Simulation summary

Calculations on Ca substituting for Ga at the (110) antiphase boundary in GaAs in F$\bar{4}$3m, #216 (laterally shifted from the ideal geometry, q = -1, referenced to the corresponding bulk site) with r²SCAN (VASP) (remark: not checked against measurements; the reference site may not be converged) yield a site energy at 0.9 Å from the fault center with 1 Ga and 3 As neighbors of 0.918 eV, an E$_{seg}$ (3.0 Å from the fault midplane, coordinated by 4 As) of -0.241 eV, an E$_{seg}$ (5.0 Å from the fault midplane, coordinated by 4 As) of 0.009 eV and an E$_{seg}$ (7.0 Å from the fault midplane, coordinated by 4 As) of -0.141 eV.

With PBEsol on rescaled r²SCAN geometries (VASP), we obtain for Al on Ga's site at the coherent twin boundary on (111) in GaP in F-43m (a rotation twin, charge 0, relative to its site in the bulk) (remark: not checked against measurements) a segregation energy E$_{seg}$ (negative if favourable) in locally hexagonal stacking, 1.2 Å from the fault centre on the anion-face side of 0.001 eV and an E$_{seg}$ (cubic stacking, 2.0 Å from the fault midplane toward the cation face) of -0.009 eV.

Calculations on S_C at the (111) intrinsic stacking fault in SiC in F$\bar{4}$3m, #216 (0 charge state, referenced to the corresponding site in the bulk) with PBEsol on rescaled r²SCAN geometries (VASP) (remark: not checked against measurements; the charge may not stay on the guest) yield a segregation energy E$_{seg}$ (negative if favourable) in locally hexagonal stacking, 0.3 Å from the fault centre on the anion-face side of 0.758 eV, a site energy ΔE in a hexagonal (h) stacking environment, 2.2 Å from the centre of the planar defect towards the cation-terminated face of 0.452 eV and an E$_{seg}$ (cubic stacking, 4.7 Å from the fault midplane toward the cation face) of 0.183 eV.

Calculations on B on In's site at the intrinsic stacking fault on (111) in InSb in F-43m (charge 0, relative to its site in the bulk) with HSE06 on r²SCAN geometries (VASP) (remark: not checked against measurements; the reference site may not be converged) yield a site energy ΔE in a hexagonal (h) stacking environment, 0.5 Å from the centre of the planar defect towards the cation-terminated face of 0.035 eV, a segregation energy E$_{seg}$ (negative if favourable) in locally hexagonal stacking, 3.3 Å from the fault centre on the anion-face side of 0.057 eV and an E$_{seg}$ (cubic stacking, 4.3 Å from the fault midplane toward the cation face) of 0.001 eV.

Calculations on Ta on Al's site at the coherent twin boundary on (111) in Al in Fm-3m (relative to its site in the bulk) with PBEsol on rescaled r²SCAN geometries (VASP) (remark: not checked against measurements; the reference site may not be converged) yield an E$_{seg}$ (hexagonal stacking, 0.0 Å from the fault midplane) of -0.054 eV and a segregation energy in a cubic-stacked layer 2.3 Å from the fault centre of 0.149 eV.

Calculations on O in an interstitial site at the intrinsic (111) stacking fault in Ag in Fm$\bar{3}$m, #225 (referenced to its energetically preferred bulk position) with PBEsol on rescaled r²SCAN geometries (VASP) (remark: not checked against measurements) yield an E$_{seg}$ (0.0 Å from the fault midplane, coordinated by 6 Ag) of -0.208 eV.

With HSE06 on r²SCAN geometries (VASP), we obtain for interstitial Na at the I3 (T2) stacking fault on (0001) in Ge in P63/mmc (charge +1, relative to its lowest site in the bulk) (remark: not checked against measurements) an E$_{seg}$ (0.0 Å from the fault midplane, coordinated by 6 Ge) of 0.015 eV.

Calculations on Zr_Ru at the (111) intrinsic stacking fault in Ru in Fm$\bar{3}$m, #225 (relative to the bulk site) with RPBE on rescaled r²SCAN geometries (VASP) (remark: not checked against measurements) yield an E$_{seg}$ (hexagonal stacking, 1.1 Å from the fault midplane) of 0.451 eV, a segregation energy in a cubic-stacked layer 3.2 Å from the fault centre of 0.087 eV and a segregation energy in a cubic-stacked layer 5.4 Å from the fault centre of -0.080 eV.

With HSE06 on r²SCAN geometries (VASP), we obtain for the Cu interstitial at an extrinsic (111) SF in Si in Fd$\bar{3}$m, #227 (charge q = +1, vs. its ground-state bulk site) (remark: not checked against measurements; the reference site may not be converged) an E$_{seg}$ (0.4 Å from the fault midplane, coordinated by 4 Si) of -0.040 eV.

With HSE06 on r²SCAN geometries (VASP), we obtain for In_Al at the (111) intrinsic stacking fault in AlSb in F$\bar{4}$3m, #216 (0 charge state, referenced to the corresponding site in the bulk) (remark: not checked against measurements) a site energy ΔE in a hexagonal (h) stacking environment, 0.5 Å from the centre of the planar defect towards the cation-terminated face of -0.014 eV and a segregation energy E$_{seg}$ (negative if favourable) in locally hexagonal stacking, 3.1 Å from the fault centre on the anion-face side of -0.012 eV.

With PBEsol on rescaled r²SCAN geometries (VASP), we obtain for a vacant Sc site at the coherent twin boundary lying on the (111) plane in Al$_3$Sc in Pm$\bar{3}$m, #221 (reflection twin boundary, value at this site minus that at its bulk site) (remark: not checked against measurements; the reference site may not be converged) an E$_{seg}$ (0.0 Å from the fault midplane, coordinated by 12 Al) of -0.090 eV and an E$_{seg}$ (2.3 Å from the fault midplane, coordinated by 12 Al) of -0.145 eV.

Calculations on Se_Au at the (111) intrinsic stacking fault in Au in Fm$\bar{3}$m, #225 (relative to the bulk site) with r²SCAN (VASP) (remark: not checked against measurements) yield an E$_{seg}$ (hexagonal stacking, 1.2 Å from the fault midplane) of -0.102 eV, a segregation energy in a cubic-stacked layer 3.6 Å from the fault centre of -0.055 eV, a segregation energy in a cubic-stacked layer 6.0 Å from the fault centre of -0.013 eV and a segregation energy in a cubic-stacked layer 10.7 Å from the fault centre of -0.001 eV.

With r²SCAN (VASP), we obtain for C substituting for Ga at the (110) antiphase boundary in GaSb in F$\bar{4}$3m, #216 (+1 charge state, referenced to the corresponding site in the bulk) (remark: not checked against measurements; the reference site may not be converged) a site energy at 1.0 Å from the fault center with 1 Ga and 3 Sb neighbors of -0.575 eV, an E$_{seg}$ (3.3 Å from the fault midplane, coordinated by 4 Sb) of -0.026 eV and an E$_{seg}$ (5.4 Å from the fault midplane, coordinated by 4 Sb) of -0.033 eV.